At the DFT (r2SCAN) level, ZrGe3O8 (#65) shows a theoretical energy gap of 2.7 eV.